First-principles data

Formula & System & Theory & Result \\
\hline
m-phase HfO$_2$ (P21/c) containing barium at 6.25% and tungsten at 6.25% of all cations & cell and ions relaxed to zero stress, single Hf$_{28}$Ba$_2$W$_2$O$_{64}$ SQS cell & r²SCAN+rVV10 & average Born effective charge of Ba 2.93 e; average Born effective charge of Hf 5.21 e; average Born effective charge of W 6.95 e; average Born effective charge of O -2.59 e \\
Hf$_{0.5}$Zr$_{0.5}$O$_2$ (polar orthorhombic Pca2₁) doped with Ba on 6.25% of the cation sublattice and charge-balanced by vacancies on 3.12% of O sites & (001)-oriented film at 0% biaxial strain, single Hf$_{15}$Zr$_{15}$Ba$_2$O$_{62}$ special quasirandom structure & r²SCAN+rVV10 & average Born effective charge of Ba 2.85 e; average Born effective charge of Hf 5.21 e; average Born effective charge of Zr 5.27 e; average Born effective charge of O -2.63 e \\